Relaxed structures from a DFT study of Si on Hf's site near the interface of Hf0.5Zr0.5O2/SiO2 on Si(001)

They can include metastable forms and reference structures, such as a clean host or a free molecule. Learned potentials proposed many of the starting structures, and made any amorphous part.

A periodic cell (H4Hf16O130Si123Zr16, charge -1, net moment 1 μB), relaxed in r2SCAN:
289
Lattice="10.8885 0 0 0 10.8885 0 1.0861 -0.355 38.0228" pbc="T T T"
O 2.857 2.7 0.174
O 8.316 8.09 0.222
Si 4.032 3.83 0.305
Si 9.463 9.242 0.267
Si 1.588 1.707 0.425
Si 2.002 7.017 0.366
Si 4.104 9.361 0.434
Si 7.2 6.943 0.502
Si 7.507 1.771 0.566
Si 9.18 3.548 0.614
Si 0.24 8.111 1.544
Si 2.818 0.02 1.625
Si 8.476 -0.011 1.718
Si 5.672 2.746 1.664
Si 3.016 5.433 1.729
Si 8.301 5.35 1.806
Si 5.629 8.159 1.756
Si 0.094 2.728 1.867
Si 4.267 1.341 2.987
Si 9.781 6.757 3.004
Si 1.524 9.49 3.008
Si 1.554 4.122 3.082
Si 4.333 6.767 3.14
Si 7.03 9.537 3.056
Si 9.774 1.256 3.205
Si 6.923 4.065 3.172
Si 5.62 -0.016 4.396
Si 2.919 2.697 4.388
Si 2.902 8.147 4.401
Si 8.396 8.124 4.378
Si 8.339 2.663 4.457
Si 0.203 5.447 4.453
Si 5.633 5.423 4.546
Si 0.245 10.791 4.503
Si 1.596 1.326 5.8
Si 6.97 1.316 5.8
Si 4.241 4.035 5.818
Si 9.724 4.045 5.792
Si 1.558 6.799 5.798
Si 7.048 6.791 5.816
Si 9.725 9.45 5.81
Si 4.276 9.497 5.78
Si 8.347 -0.057 7.132
Si 11.09 2.676 7.149
Si 2.937 -0.032 7.177
Si 5.62 2.677 7.158
Si 2.895 5.42 7.153
Si 8.377 5.399 7.18
Si 5.649 8.139 7.154
Si 11.079 8.107 7.182
Si 4.299 1.325 8.549
Si 9.704 1.303 8.494
Si 6.983 4.029 8.517
Si 1.549 4.058 8.514
Si 4.28 6.755 8.511
Si 1.556 9.475 8.518
Si 7.014 9.49 8.528
Si 9.73 6.751 8.559
Si 11.041 -0.081 9.853
Si 5.675 -0.037 9.895
Si 8.329 2.645 9.868
Si 2.935 2.725 9.867
Si 5.628 5.386 9.884
Si 11.081 5.38 9.909
Si 2.933 8.122 9.877
Si 8.35 8.114 9.905
Si 1.541 1.317 11.107
Si 9.665 4.013 11.218
Si 1.571 6.758 11.242
Si 4.333 9.472 11.227
Si 7.01 1.298 11.311
Si 4.299 4.046 11.304
Si 6.97 6.747 11.251
Si 9.693 9.472 11.294
Si 2.945 0.019 12.438
Si 11.031 2.583 12.47
Si 8.316 5.377 12.599
Si 2.943 5.454 12.641
Si 11.094 8.101 12.609
Si 8.313 -0.104 12.72
Si 5.66 2.665 12.687
Si 5.653 8.108 12.66
Si 1.499 3.977 13.738
Si 1.654 9.53 13.785
Si 9.708 6.729 13.947
Si 9.759 1.247 13.976
Si 4.261 1.252 13.964
Si 7 4.04 14.072
Si 4.239 6.845 14.097
Si 6.981 9.413 14.168
Si 2.598 2.458 15.096
Si 10.902 5.1 15.114
Si 0.54 0.102 15.207
Si 8.693 2.87 15.262
Si 3.278 8.717 15.264
Si 5.089 10.343 15.268
Si 5.832 5.676 15.363
Si 8.215 7.772 15.457
O 1.546 1.32 15.615
O 9.819 3.991 15.717
O 7.035 6.697 15.79
H 0.81 5.743 16.18
O 2.998 3.281 16.432
O 8.134 2.083 16.578
O 11.201 10.182 16.612
H 5.374 -0.115 16.666
O 2.513 8.627 16.735
O 5.11 5.278 16.758
O 8.928 8.056 16.906
Si 1.286 9.296 17.593
Si 2.508 3.324 17.982
O 6.383 3.371 17.954
O 9.938 5.829 17.953
Si 7.788 2.569 18.098
O 0.985 3.926 18.068
Si 5.271 4.527 18.181
Si 9.777 7.432 18.157
O 11.242 8.118 18.188
O 9.146 3.381 18.544
O 2.531 1.83 18.561
O 3.76 4.127 18.665
Si 10.413 4.427 18.655
O 1.915 10.192 18.777
O 7.399 1.326 19.036
O 5.935 5.453 19.315
Si 1.935 0.728 19.575
O 8.999 7.736 19.557
O 11.27 1.153 19.851
O 10.68 4.739 20.205
O 6.43 10.061 20.334
Si 7.383 0.495 20.442
O 8.978 0.16 20.628
Si 6.393 5.128 20.84
O 2.753 0.704 20.95
Si 6.178 8.487 20.921
O 7.835 4.45 21.049
Si 10.276 0.983 21.099
Si 9.142 7.993 21.154
O 5.293 4.125 21.512
O 6.387 6.586 21.547
O 3.523 5.993 21.585
O 10.363 8.868 21.585
O 7.005 1.38 21.719
O 2.014 8.131 21.818
O 7.691 8.542 21.822
O 9.999 2.412 21.887
Zr 9.693 4.481 21.853
O 4.721 8.474 21.89
O 9.264 6.604 22.024
O 2.839 3.355 22.215
Si 3.923 4.544 22.236
Si 3.397 7.472 22.219
O 10.98 0.283 22.379
O 4.963 0.033 22.783
Hf 3.243 1.183 22.82
Zr 0.841 9.277 23.003
O 11.297 4.882 23.156
Zr 7.576 6.775 23.366
O 2.606 10.162 23.448
Hf 6.448 1.138 23.613
O 1.58 1.931 23.763
O 4.88 2.368 23.841
O 6.469 5.147 23.844
O 3.797 4.866 23.864
O 3.494 7.445 23.901
Hf 10.451 1.643 23.968
O 8.863 4.987 23.975
O 8.411 2.171 24.061
Zr 4.584 9.424 24.101
Hf 1.886 3.928 24.183
O 5.992 7.754 24.224
O 11.577 7.891 24.523
O 10.625 -0.121 24.819
Zr 10.45 6.102 24.761
O 8.814 7.564 24.828
O 6.394 10.306 24.805
Hf 5.069 6.09 25.011
Zr 7.53 3.76 25.075
O 3.8 0.55 25.25
O 10.987 3.21 25.3
O 1.429 5.609 25.474
O 6.593 1.802 25.7
Zr 4.575 2.393 26.028
O 2.698 3.165 25.954
O 5.617 4.224 25.977
Hf 2.178 7.46 25.971
O 3.724 8.887 25.993
O 6.772 6.35 26.385
O 3.772 6.205 26.531
O 8.651 9.811 26.611
O 9.822 6.084 26.665
Zr 6.844 -0.147 26.766
Hf 8.331 7.662 26.822
Hf 10.544 10.546 26.813
O 1.251 9.186 26.88
Zr 3.06 10.551 26.935
O 1.49 0.884 26.957
O 8.018 3.816 27.002
O 9.959 1.57 27.12
Hf 0.925 2.818 27.155
O 4.819 0.803 27.505
O 6.494 8.884 27.612
Zr 6.495 4.958 27.926
O 1.86 6.955 28.046
O 9.944 7.98 28.152
O 7.375 1.122 28.287
O 4.961 3.454 28.266
O 10.417 3.995 28.283
O 2.264 3.825 28.386
Hf 8.895 2.578 28.469
Zr 3.28 5.583 28.494
O 8.025 6.204 28.626
Hf 9.953 5.927 28.824
O 5.182 6.404 28.895
O 2.799 9.711 28.929
O 10.63 10.405 28.94
Zr 11.708 8.583 29.034
Zr 5.663 1.811 29.293
Hf 5.763 8.36 29.429
O 0.919 1.933 29.472
O 7.274 3.488 29.496
O 5.429 10.481 29.82
O 3.735 1.511 29.974
O 11.106 6.979 30.206
Hf 2.387 2.999 30.26
O 9.265 1.94 30.377
O 2.967 5.141 30.425
O 7.356 8.212 30.448
Hf 3.583 10.369 30.59
Zr 10.897 0.547 30.667
O 9.539 4.722 30.828
O 4.397 8.464 30.961
O 0.948 9.41 30.974
O 5.841 2.542 31.354
Zr 7.919 3.283 31.486
O 1.985 0.891 31.711
O 1.067 3.752 31.699
Si 10.585 4.548 32.033
Si 7.71 8.451 32.001
O 3.499 3.399 32.161
O 7.094 4.999 32.169
Hf 11.172 7.906 32.201
O 2.396 7.259 32.347
O 9.179 7.909 32.266
O 9.891 0.144 32.395
O 7.468 10.005 32.36
Zr 2.521 5.222 32.519
Si 4.832 2.638 32.623
O 7.806 1.749 32.75
O 11.221 5.86 32.718
O 3.252 9.874 32.791
O 6.52 7.651 32.867
Si 8.408 0.281 33.007
O 4.749 5.991 33.038
Hf 4.076 7.989 33.018
Si 2.778 0.508 33.091
O 4.28 1.167 33.054
O 9.802 3.616 33.155
Si 6.392 5.997 33.186
O 5.433 3.372 33.959
O 11.202 8.737 34.02
O 1.942 0.787 34.416
O 2.45 5.227 34.494
O 8.242 0.071 34.631
O 7.193 5.871 34.607
Si 10.002 3.452 34.806
O 3.434 7.647 34.9
O 11.523 2.899 35.176
O 8.816 2.512 35.346
O 9.272 7.473 35.347
O 9.644 4.918 35.382
Si 10.77 8.147 35.442
Si 1.964 1.964 35.536
O 3.489 2.563 35.456
Si 5.114 2.825 35.471
Si 2.465 6.482 35.511
Si 7.817 1.259 35.636
O 6.208 1.605 35.618
Si 8.496 6.069 35.562
O 11.845 7 35.827
O 5.439 3.813 36.736
O 10.808 9.221 36.702
O 1.864 1.266 37.003
O 2.887 5.888 36.976
O 8.158 0.785 37.139
O 7.872 5.988 37.066
H 10.761 3.621 37.313
H 5.845 9.582 37.252
O 4.108 7.872 37.984

A periodic cell (H4Hf16O130Si123Zr16), relaxed in HSE06:
289
Lattice="10.8885 0 0 0 10.8885 0 1.0861 -0.355 38.0228" pbc="T T T"
O 2.866 2.737 0.211
O 8.32 8.12 0.238
Si 4.035 3.868 0.35
Si 9.458 9.278 0.301
Si 1.999 7.062 0.412
Si 1.601 1.75 0.483
Si 7.189 6.991 0.52
Si 4.098 9.399 0.453
Si 7.499 1.805 0.603
Si 9.171 3.577 0.652
Si 0.237 8.155 1.574
Si 8.476 0.026 1.741
Si 2.827 0.059 1.653
Si 5.674 2.787 1.698
Si 8.295 5.394 1.817
Si 3.019 5.475 1.758
Si 5.628 8.207 1.773
Si 0.095 2.775 1.9
Si 4.271 1.381 3.009
Si 9.778 6.797 3.015
Si 1.527 9.535 3.025
Si 1.555 4.169 3.104
Si 7.031 9.579 3.072
Si 9.778 1.295 3.22
Si 6.927 4.112 3.187
Si 4.342 6.811 3.156
Si 5.627 0.029 4.406
Si 2.924 2.742 4.396
Si 2.91 8.194 4.405
Si 8.4 8.167 4.384
Si 8.347 2.709 4.457
Si 0.205 5.496 4.461
Si 0.253 10.836 4.513
Si 5.641 5.469 4.556
Si 1.604 1.371 5.801
Si 6.98 1.364 5.795
Si 4.248 4.08 5.817
Si 9.731 4.09 5.788
Si 1.566 6.848 5.794
Si 7.058 6.836 5.818
Si 4.284 9.542 5.778
Si 9.733 9.495 5.808
Si 8.361 -0.006 7.118
Si 0.211 2.725 7.138
Si 5.632 2.725 7.145
Si 2.907 5.471 7.14
Si 5.659 8.187 7.145
Si 2.949 0.015 7.166
Si 8.39 5.445 7.17
Si 11.092 8.156 7.171
Si 4.316 1.368 8.527
Si 9.715 1.355 8.477
Si 1.562 4.109 8.489
Si 6.995 4.076 8.496
Si 4.293 6.804 8.495
Si 9.746 6.799 8.538
Si 1.57 9.523 8.5
Si 7.03 9.54 8.503
Si 11.054 -0.031 9.823
Si 8.34 2.698 9.844
Si 2.957 2.778 9.826
Si 5.695 0.009 9.866
Si 5.646 5.437 9.857
Si 11.101 5.433 9.88
Si 2.951 8.175 9.855
Si 8.367 8.166 9.87
Si 1.566 1.369 11.052
Si 9.679 4.076 11.176
Si 1.588 6.811 11.209
Si 6.991 6.804 11.212
Si 4.362 9.516 11.198
Si 7.025 1.345 11.278
Si 4.318 4.092 11.262
Si 9.704 9.523 11.254
Si 2.979 0.084 12.377
Si 11.051 2.638 12.394
Si 5.676 2.714 12.644
Si 2.971 5.503 12.588
Si 8.344 5.453 12.559
Si 5.685 8.151 12.633
Si 11.106 8.159 12.562
Si 8.324 -0.061 12.678
Si 1.512 4.032 13.656
Si 1.689 9.587 13.699
Si 4.278 1.303 13.921
Si 9.792 1.297 13.888
Si 9.728 6.808 13.923
Si 7.027 4.1 14
Si 4.276 6.866 14.054
Si 7.001 9.463 14.143
Si 2.602 2.52 15.015
Si 10.929 5.159 15.038
Si 0.574 0.161 15.107
Si 8.734 2.934 15.148
Si 3.294 8.734 15.163
Si 5.089 10.378 15.214
Si 5.88 5.709 15.332
Si 8.235 7.835 15.458
O 1.559 1.383 15.552
O 9.842 4.053 15.629
O 7.061 6.75 15.752
H 0.826 5.768 16.132
O 2.977 3.399 16.332
O 8.174 2.145 16.465
O 11.212 10.207 16.492
H 5.355 -0.094 16.62
O 2.484 8.577 16.606
O 5.232 5.272 16.757
O 8.899 8.096 16.945
Si 1.299 9.31 17.449
Si 2.533 3.401 17.884
Si 7.895 2.623 17.983
O 6.421 3.295 17.965
O 10.011 5.918 17.987
O 1.049 4.052 18.086
Si 5.339 4.488 18.155
Si 9.793 7.508 18.175
O 11.238 8.223 18.161
O 2.489 1.884 18.388
O 9.207 3.482 18.406
O 3.816 4.105 18.602
Si 10.461 4.501 18.631
O 2.005 10.224 18.571
O 7.738 1.363 18.96
Si 2.035 0.722 19.38
O 5.98 5.339 19.366
O 9.081 7.756 19.626
O 11.421 1.078 19.905
O 6.693 10.102 20.033
O 10.608 4.662 20.227
Si 7.639 0.518 20.309
O 9.156 0.039 20.672
O 3.004 0.69 20.662
O 4.909 8.231 20.837
Si 6.356 4.895 20.877
O 7.77 4.142 21.056
O 2.179 8.317 21.079
Si 10.472 0.824 21.166
Si 9.115 7.868 21.238
Si 6.184 9.15 21.233
O 3.465 5.977 21.3
O 5.161 3.969 21.513
Si 3.555 7.59 21.516
O 7.093 1.257 21.623
Zr 9.607 4.268 21.816
O 6.35 6.225 21.753
O 7.618 8.448 21.779
O 10.396 8.571 21.851
O 10.105 2.22 21.961
Si 3.829 4.637 22.13
O 9.108 6.427 22.056
O 2.735 3.441 22.184
O 11.217 0.054 22.396
Hf 3.075 1.27 22.531
O 5.625 10.052 22.482
Zr 1.278 9.009 22.717
O 11.191 4.802 23.083
O 3.467 7.888 23.119
O 2.867 10.331 23.337
Zr 7.394 6.5 23.384
Hf 6.62 0.866 23.512
O 4.733 1.731 23.616
O 1.575 1.886 23.661
O 3.723 4.998 23.763
O 8.801 4.822 23.979
Hf 10.487 1.433 24.075
O 8.435 1.951 24.064
Hf 1.804 3.9 24.128
O 6.397 4.848 24.072
Zr 4.586 9.261 24.206
O 5.758 7.46 24.314
O 0.788 7.837 24.367
Zr 10.402 6.142 24.48
O 6.619 10.152 24.74
O 8.717 7.425 24.752
O 10.457 -0.192 25.115
Zr 7.552 3.554 25.152
Hf 5.014 5.797 25.247
O 11.029 2.941 25.342
O 1.305 5.52 25.32
O 6.482 1.746 25.481
O 4.402 0.008 25.584
O 2.736 3.178 25.806
O 3.367 8.593 25.759
Zr 4.439 2.172 25.861
O 5.506 3.99 26.235
Hf 1.883 7.27 26.161
O 10.016 6.128 26.507
O 6.697 6.298 26.525
O 3.566 6.116 26.597
Zr 6.499 -0.103 26.713
Hf 8.427 7.43 26.76
O 8.255 9.557 26.873
O 2.038 0.885 26.982
O 8.017 3.743 27.038
O 1.242 9.171 27.047
Hf 10.216 10.197 27.023
Zr 3.179 10.205 27.098
Hf 1.045 2.602 27.218
O 10.121 1.335 27.334
O 4.81 1.241 27.599
O 5.382 9.379 27.616
O 10.047 8.082 27.966
Zr 6.588 4.952 28.141
O 1.586 6.704 28.139
O 7.326 1.135 28.201
O 10.479 3.906 28.235
O 2.348 3.716 28.366
Hf 8.943 2.477 28.489
O 8.29 6.128 28.539
Zr 3.43 5.444 28.607
Hf 10.262 5.883 28.684
O 4.942 3.916 28.84
O 5.219 6.557 28.901
Zr 0.867 8.586 29.149
O 2.88 9.58 29.071
O 10.62 10.325 29.088
Zr 5.668 1.869 29.387
O 0.956 1.88 29.525
O 7.355 3.442 29.53
Hf 5.574 8.527 29.47
O 5.401 -0.212 30
O 3.731 1.582 30.063
O 11.006 7.053 30.224
Hf 2.371 3.028 30.31
O 7.301 8.388 30.306
O 9.277 1.865 30.391
O 2.743 5.214 30.425
Hf 3.546 10.487 30.735
Zr 10.9 0.54 30.763
O 9.631 4.623 30.851
O 4.398 8.577 31.061
O 1.016 9.425 31.06
O 5.908 2.556 31.432
Zr 7.984 3.298 31.539
O 1.981 0.916 31.798
O 1.117 3.712 31.845
Si 7.699 8.526 31.875
O 3.594 3.534 32.105
Si 10.629 4.526 32.095
O 9.168 7.989 32.145
O 7.112 5.008 32.166
Hf 11.145 7.925 32.255
O 7.48 10.056 32.338
O 2.415 7.297 32.402
O 9.912 0.145 32.466
Zr 2.539 5.267 32.579
Si 4.859 2.717 32.656
O 11.245 5.881 32.708
O 7.882 1.783 32.784
O 6.559 7.676 32.751
O 3.286 9.95 32.89
Si 8.415 0.294 33.051
O 4.242 1.274 33.087
O 4.777 6.06 33.059
Hf 4.074 8.03 33.107
Si 2.772 0.571 33.194
O 9.81 3.653 33.226
Si 6.429 6.051 33.157
O 5.422 3.433 34.008
O 11.162 8.76 34.049
O 1.921 0.839 34.498
O 2.451 5.285 34.527
O 7.205 5.953 34.585
O 8.196 0.088 34.662
Si 9.993 3.483 34.881
O 3.431 7.686 34.961
O 11.521 2.954 35.244
O 8.822 2.514 35.383
O 9.603 4.945 35.434
O 9.269 7.506 35.365
O 3.48 2.614 35.493
Si 5.108 2.871 35.518
Si 10.754 8.185 35.488
O 6.198 1.647 35.633
Si 1.958 2.021 35.615
Si 8.475 6.117 35.59
Si 2.455 6.524 35.568
Si 7.8 1.282 35.676
O 11.835 7.041 35.846
O 10.803 9.258 36.733
O 5.441 3.849 36.777
O 2.866 5.93 37.022
O 1.869 1.312 37.064
O 7.832 6.059 37.078
O 8.132 0.819 37.178
H 10.74 3.643 37.347
H 5.828 9.612 37.262
O 4.1 7.911 38.013

A periodic cell (H4Hf16O130Si123Zr16, charge -1, net moment 1 μB), relaxed in HSE06:
289
Lattice="10.8885 0 0 0 10.8885 0 1.0861 -0.355 38.0228" pbc="T T T"
O 2.86 2.686 0.204
Si 4.032 3.815 0.32
O 8.319 8.084 0.251
Si 9.464 9.234 0.281
Si 1.592 1.695 0.441
Si 2.002 7.017 0.373
Si 7.199 6.942 0.515
Si 4.104 9.359 0.458
Si 7.502 1.764 0.586
Si 9.171 3.535 0.645
Si 2.817 0.015 1.647
Si 0.239 8.103 1.556
Si 5.668 2.737 1.683
Si 3.011 5.425 1.732
Si 8.472 10.867 1.727
Si 8.294 5.345 1.821
Si 5.628 8.152 1.771
Si 0.093 2.715 1.879
Si 4.264 1.334 3.004
Si 9.778 6.75 3.012
Si 1.52 9.482 3.019
Si 1.551 4.115 3.088
Si 4.329 6.755 3.146
Si 7.029 9.53 3.067
Si 9.77 1.245 3.213
Si 6.917 4.059 3.184
Si 5.617 -0.025 4.404
Si 2.914 2.692 4.395
Si 2.899 8.138 4.405
Si 8.394 8.115 4.385
Si 8.336 2.655 4.459
Si 0.199 5.438 4.457
Si 0.24 10.781 4.511
Si 5.626 5.415 4.554
Si 1.592 1.318 5.802
Si 6.967 1.308 5.801
Si 4.235 4.026 5.824
Si 9.72 4.036 5.793
Si 1.554 6.79 5.799
Si 7.044 6.783 5.819
Si 9.721 9.44 5.815
Si 4.273 9.488 5.782
Si 8.343 -0.066 7.131
Si 11.085 2.667 7.148
Si 2.933 -0.041 7.175
Si 5.616 2.668 7.157
Si 2.89 5.412 7.153
Si 8.373 5.39 7.178
Si 5.645 8.131 7.154
Si 11.076 8.097 7.181
Si 4.294 1.315 8.545
Si 9.699 1.295 8.49
Si 1.544 4.05 8.509
Si 6.979 4.019 8.512
Si 4.276 6.747 8.507
Si 1.553 9.466 8.513
Si 7.01 9.481 8.523
Si 9.726 6.741 8.555
Si 11.036 -0.091 9.844
Si 5.671 -0.047 9.888
Si 8.323 2.636 9.861
Si 2.93 2.716 9.859
Si 5.622 5.376 9.875
Si 11.077 5.37 9.902
Si 2.929 8.114 9.871
Si 8.345 8.104 9.897
Si 1.536 1.307 11.094
Si 9.66 4.004 11.207
Si 1.567 6.749 11.23
Si 6.963 6.738 11.238
Si 4.33 9.461 11.22
Si 7.005 1.288 11.301
Si 4.293 4.037 11.293
Si 9.688 9.463 11.281
Si 2.942 0.012 12.422
Si 11.024 2.572 12.454
Si 2.939 5.447 12.627
Si 8.31 5.37 12.583
Si 5.65 8.095 12.65
Si 11.087 8.091 12.592
Si 8.307 -0.116 12.705
Si 5.653 2.655 12.672
Si 1.493 3.968 13.715
Si 1.651 9.52 13.761
Si 4.253 1.244 13.947
Si 9.7 6.722 13.929
Si 9.752 1.236 13.957
Si 6.994 4.032 14.05
Si 4.237 6.832 14.086
Si 6.978 9.399 14.151
Si 2.588 2.452 15.076
Si 10.89 5.087 15.087
Si 0.537 0.093 15.178
Si 8.682 2.86 15.241
Si 3.275 8.708 15.237
Si 5.084 10.33 15.239
Si 5.834 5.663 15.352
Si 8.212 7.762 15.448
O 1.538 1.312 15.579
O 9.804 3.982 15.681
O 7.03 6.69 15.764
H 0.789 5.72 16.164
O 2.969 3.278 16.414
H 5.369 -0.134 16.638
O 8.124 2.081 16.56
O 11.202 10.174 16.583
O 2.512 8.623 16.707
O 5.134 5.253 16.753
O 8.919 8.035 16.901
Si 1.286 9.291 17.564
Si 2.498 3.32 17.967
O 6.379 3.34 17.966
O 9.946 5.827 17.965
Si 7.791 2.552 18.085
O 0.983 3.932 18.079
Si 5.275 4.503 18.177
Si 9.779 7.428 18.152
O 11.24 8.118 18.16
O 2.515 1.826 18.539
O 9.141 3.377 18.522
O 3.759 4.111 18.642
Si 10.407 4.42 18.659
O 1.912 10.188 18.748
O 7.425 1.303 19.024
O 5.931 5.419 19.324
Si 1.933 0.718 19.551
O 9.019 7.74 19.559
O 11.274 1.133 19.853
O 10.646 4.707 20.215
O 6.448 10.031 20.312
Si 7.399 0.464 20.424
O 8.992 0.136 20.621
O 2.764 0.699 20.916
Si 6.383 5.105 20.851
Si 6.179 8.466 20.918
Si 10.283 0.963 21.101
O 7.818 4.422 21.073
Si 9.135 7.967 21.161
O 5.279 4.115 21.528
O 3.522 5.991 21.602
O 6.384 6.562 21.556
O 10.351 8.826 21.633
O 7.015 1.334 21.708
O 2.018 8.123 21.826
O 7.684 8.515 21.82
O 10.001 2.39 21.887
Zr 9.671 4.458 21.861
O 4.728 8.464 21.883
O 9.237 6.572 22.018
O 2.826 3.364 22.223
Si 3.405 7.473 22.226
Si 3.914 4.544 22.251
O 10.981 0.259 22.379
O 4.959 0.017 22.793
Hf 3.229 1.158 22.79
Zr 0.848 9.259 23.006
O 11.261 4.865 23.164
Zr 7.559 6.755 23.368
O 2.607 10.152 23.428
Hf 6.457 1.117 23.598
O 1.579 1.925 23.742
O 4.86 2.339 23.817
O 3.792 4.857 23.879
O 6.464 5.133 23.882
O 3.502 7.454 23.904
Hf 10.454 1.636 23.965
O 8.849 4.989 23.989
O 8.41 2.184 24.06
Zr 4.575 9.423 24.118
Hf 1.866 3.924 24.183
O 5.987 7.739 24.227
O 11.568 7.897 24.531
Zr 10.44 6.114 24.749
O 10.62 -0.113 24.832
O 8.798 7.555 24.816
O 6.387 10.309 24.814
Hf 5.067 6.083 25.035
Zr 7.525 3.756 25.096
O 3.805 0.51 25.241
O 10.997 3.182 25.303
O 1.407 5.614 25.457
O 6.586 1.809 25.664
Zr 4.551 2.377 25.916
O 2.692 3.154 25.947
O 5.607 4.203 26.025
Hf 2.172 7.456 25.996
O 3.709 8.896 25.999
O 6.756 6.365 26.406
O 3.756 6.203 26.535
O 9.817 6.098 26.647
O 8.641 9.836 26.612
Zr 6.855 -0.121 26.766
Hf 8.331 7.672 26.813
Hf 10.551 10.548 26.823
O 1.266 9.199 26.893
Zr 3.061 10.563 26.946
O 1.494 0.88 26.957
O 8.003 3.834 27.012
O 9.965 1.569 27.146
Hf 0.926 2.816 27.169
O 4.773 0.923 27.487
O 6.485 8.936 27.605
Zr 6.506 4.995 27.957
O 1.881 6.96 28.058
O 9.973 7.998 28.114
O 7.328 1.176 28.269
O 10.408 4.006 28.276
O 4.929 3.644 28.449
O 2.251 3.85 28.381
Hf 8.89 2.591 28.474
Zr 3.325 5.576 28.51
O 8.045 6.236 28.62
Hf 9.972 5.95 28.798
O 5.19 6.467 28.893
O 2.81 9.734 28.929
O 10.648 10.406 28.944
Zr 0.838 8.592 29.029
Zr 5.631 1.894 29.28
Hf 5.766 8.417 29.43
O 0.928 1.946 29.482
O 7.292 3.512 29.507
O 5.412 10.528 29.785
O 3.739 1.55 29.988
O 11.094 7.008 30.191
Hf 2.388 3.037 30.256
O 9.267 1.936 30.366
O 2.93 5.18 30.42
O 7.363 8.27 30.443
Hf 3.588 10.405 30.593
Zr 10.903 0.555 30.657
O 9.556 4.703 30.854
O 4.419 8.518 30.975
O 0.957 9.419 30.962
O 5.865 2.54 31.363
Zr 7.933 3.291 31.487
O 1.982 0.894 31.712
O 1.093 3.763 31.724
Si 7.726 8.477 31.996
O 3.535 3.451 32.132
Si 10.606 4.551 32.053
O 7.106 4.991 32.189
O 9.192 7.933 32.248
Hf 11.181 7.922 32.196
O 2.417 7.277 32.349
O 9.906 0.151 32.377
O 7.483 10.022 32.383
Zr 2.536 5.249 32.518
Si 4.84 2.66 32.616
O 7.848 1.77 32.75
O 11.247 5.878 32.7
O 3.264 9.899 32.801
O 6.548 7.66 32.854
Si 8.434 0.299 33.009
O 4.263 1.202 33.043
O 4.771 6.021 33.041
Hf 4.091 8.012 33.022
Si 2.773 0.525 33.093
O 9.844 3.632 33.191
Si 6.413 6.013 33.188
O 5.426 3.375 33.967
O 11.196 8.738 34.023
O 1.94 0.806 34.418
O 2.466 5.259 34.484
O 8.276 0.095 34.634
O 7.209 5.894 34.611
Si 10.025 3.464 34.837
O 3.453 7.67 34.904
O 11.541 2.91 35.22
O 8.841 2.52 35.367
O 9.647 4.923 35.412
O 9.288 7.474 35.363
Si 10.78 8.153 35.45
O 3.502 2.551 35.475
Si 5.124 2.818 35.476
Si 2.484 6.505 35.509
Si 7.838 1.271 35.643
O 6.23 1.611 35.607
Si 1.976 1.962 35.556
Si 8.504 6.078 35.577
O 11.867 7.021 35.828
O 10.81 9.214 36.719
O 5.444 3.79 36.754
O 1.883 1.25 37.015
O 2.899 5.909 36.973
O 7.871 6.003 37.075
O 8.158 0.801 37.151
H 10.741 3.605 37.341
H 5.843 9.581 37.276
O 4.104 7.878 38.014
